| Formula | Symmetry | Case | Functional | V/N [Å^3/atom] |
|---|---|---|---|---|
| RuNi5Cu2 | P-6m2 | at 2.5 GPa | DFT-PBEsol | 11 |
| Ga4Nb3Ti | #25 | - | vdW-DF3-opt1 | 16 |